[r2SCAN+rVV10] (0001) surface of AlN with three fluorine atoms for every four outermost aluminum atoms, surface Al atom (bonded to F and 3 N; 1.7 Å below the adsorbate-free surface's top heavy atom) beside intact adsorbed AlMe2Cl, adsorbed at an areal density of 1.00/nm² (remark: the slab has an unscreened polarization field; at best metastable, as a reacted form is lower; a bond of the surface opens): bond length d(Al-F) = 1.66 Å, min. Al-N bond distance = 1.90 Å, d_max(Al–N) = 1.92 Å
[RPBE] diamond-cubic germanium (Fd-3m, #227), Al-F pair (Al_Ge–F_i), experimental lattice constants, q = -2, C_3v point group: Al–F bond length at the defect (64-site supercell, single k-point) = 1.817 Å